Formula & Symmetry & Theory & Remark & Cell volume per atom [Å3/atom] \\
\hline
Ba3SnTe4 & Pm-3m & r2SCAN & - & 41.6 \\
ZnMn3Te4 & R3m & HSE06 & not the ground state & 32.0 \\
Ca2SnGeP4 & I-4 & PET-MAD-S 1.6 (machine-learned potential) & - & 25.1 \\
HgCdZn6Se8 & P-42m & PET-OMat-S (machine-learned potential) & - & 25.2 \\